First-principles data

| crystal | system | functional | remark | result |
|---|---|---|---|---|
| vertically stacked bilayer of PtSSe over ZrS$_2$ (PtSSe ordered Se-Pt-S from below) at the midway point between AbC AcB and AbC BaC stacking | sites lettered from the bottom, anions in capitals, strained to a common lattice | r2SCAN+rVV10 | not checked against measurements | E − E(AbC AcB) 21.80 meV per unit cell; interlayer distance between facing atomic planes 3.206 Å; ΔV (top vacuum − bottom vacuum) -696.5 mV |
| a bilayer of SnSSe (Se-Sn-S from the bottom) on HfSe2 in AbC CbA stacking | sites lettered from the bottom, anions in capitals, strained to a common lattice | r2SCAN+rVV10 | not checked against measurements | E − E(AbC AcB) 75.58 meV per unit cell; interlayer distance between facing atomic planes 3.774 Å; ΔV (top vacuum − bottom vacuum) -247.1 mV |
| a bilayer of SnSSe (Se-Sn-S from the bottom) on ZrSe2 with its upper layer shifted 7/12 of the cell's long diagonal from AbC CbA stacking | sites lettered from the bottom, anions in capitals, strained to a common lattice, AbC AcB is at 1/3 | r2SCAN+rVV10 | not checked against measurements | E − E(AbC AcB) 20.18 meV per unit cell; interlayer distance between facing atomic planes 3.255 Å; ΔV (top vacuum − bottom vacuum) -309.5 mV |
| 180°-twisted CdI$_2$ bilayer shifted halfway from AbC AcB to AbC BaC stacking | sites lettered from the bottom, anions in capitals | LDA | not checked against measurements | E − E(AbC AcB) 17.76 meV per unit cell; interlayer distance between facing atomic planes 3.431 Å |